First-principles data

crystal & system & functional & remark & spin-up minus spin-down s-electron count in the atomic PAW sphere [electrons] & p-projected spin density integrated over the atomic PAW sphere [electrons] \\
\hline
a-InGaZnO4 at a low density of 5.24 g/cm³ & O atom (neighbours Ga at 1.82 Å (which has 3 O), Zn at 1.92 Å (4 O), In at 2.24 Å (6 O); 1.96 Å from the defect) at an O vacancy (charge +1; the missing O was bonded to 1 Ga and 2 Zn; nearest metals Ga at 1.5 Å, Zn at 1.8 Å, Zn at 2.1 Å, Zn at 3.4 Å and Ga at 3.6 Å) & HSE06 on r²SCAN geometries & a learned potential made the glass; this form is never the stable one in HSE06 & 0.006 & 0.063 \\